First-principles data

| Formula | Symmetry | Functional | ΔEf [eV per atom] |
|---|---|---|---|
| Cs2SeN2 | R-3m, rhombohedral | MS-PBEl | -0.63 |
| K3Cu3As2 | R-3m | PBEsol | -0.27 |